Computed values

r2SCAN predicts that Zr₆CuSb₂ [No. 189] has a magnitude of the Sb quadrupole coupling constant of 40.1 MHz and a Sb NQR frequency ν_NQR (highest line) of 12.0 MHz.
r2SCAN+rVV10 gives WMoSe₂S₂ [No. 156] a CBM effective mass of 0.64 m_e.